silicon (100)-(2×1) surface whose dimers each carry one NH2 and one H, with NH2 always on the same side of the row, etch step (*Si)2(*SiH)Si(NH2) + H2O(g) + H2O(g) → (*Si)2(*SiH)Si(OH) + H2O(g) + NH3(g) (H2O replacing NH2, with a second H2O as the proton's relay), 1.18 nm² cell by RPBE//r2SCAN+rVV10 (remark: r2SCAN+rVV10 missed its lab check on barriers) -> energy barrier from the adsorbed reactants to the transition state 1.02 eV, transition-state energy relative to the separated reactants 0.66 eV, reverse barrier height measured from the adsorbed product state 0.91 eV
SiO2 in the amorphous state, reaction Si-O + NH3 → Si-NH2 + H-O of one molecule with one Si-O bond, at one 1.63 Å bond picked for a low transition state, with the attacked Si bonded to 4 O, and the leaving O to 2 Si at an angle of 143° to the bond by rev-vdW-DF2 on r2SCAN+rVV10 geometries (remark: barely checked against measurements; a learned potential made the glass; other bonds change too; probably about 0.2 eV too low, to judge by coupled cluster on molecules; includes the molecule's move from another atom, where it may react more easily) -> E_act with respect to the molecule's most favorable state next to the bond 0.99 eV
amorphous Si2N2O with 1.7 NH2, 3.4 OH and 3.4 NH per nm², reaction BuSH → SBu* + H* (by S-H scission, opening one of the surface's Si-N bonds; BuSH = butanethiol), 1.18 nm² cell by ωB97M-V//r2SCAN+rVV10 (remark: r2SCAN+rVV10 missed its lab check on barriers; its edge-sharing tetrahedra may be unusually reactive; one patch of a glass that a learned potential made; the slab has a lower form) -> Ea from the adsorbed state 1.58 eV, transition-state energy relative to the separated reactants 0.85 eV
Si(001)-(2×1):Cl, reaction AsH3(g) + Cl* → AsH2* + HCl(g) (exchange with a surface group; the two bonds swap partners) at a surface Ge atom next to Si, 2.36 nm² cell by HSE06-D3(BJ)//r2SCAN+rVV10 with a ωB97M-V cluster correction (remark: not checked against measurements) -> Ea (from the adsorbed state) 0.95 eV, transition-state energy relative to the separated reactants 0.77 eV, Ea,rev (from adsorbed products) 0.68 eV
Ge(100)-(2×1), with one H on each dimer atom, reaction Ge-H* + SiMe3(NMe2) → Ge-SiMe3* + HNMe2 (SiMe3(NMe2) = (dimethylamino)trimethylsilane), 1.28 nm² cell by rev-vdW-DF2//r2SCAN+rVV10 (remark: r2SCAN+rVV10 missed its lab check on barriers) -> Ea from the adsorbed state 0.73 eV, transition-state energy relative to the separated reactants 0.29 eV
amorphous HfO2 surface with an OH density of 6.7 nm⁻², reaction SiMe2(NMe2)2 → SiMe2(NMe2)* + NMe2* (SiMe2(NMe2)2 = bis(dimethylamino)dimethylsilane), 1.19 nm² cell by ωB97M-V//r2SCAN+rVV10 (remark: r2SCAN+rVV10 missed its lab check on barriers; one patch of a glass that a learned potential made) -> Ea from the adsorbed state 1.51 eV, transition-state energy relative to the separated reactants 0.12 eV
clean GaN(0001)-(2×2) with Ga adatoms, reaction NH3(g) → NH2* + H* (dissociative adsorption; NH2 goes to the Ga rest atom and H to the Ga adatom) at an adatom and the nearest rest atom (bare Ga and bare Ga), 1.05 nm² cell by rev-vdW-DF2//r2SCAN+rVV10 (remark: r2SCAN+rVV10 missed its lab check on barriers) -> activation barrier from the adsorbed state 1.16 eV, transition-state energy relative to the separated reactants -0.44 eV, reverse barrier 0.69 eV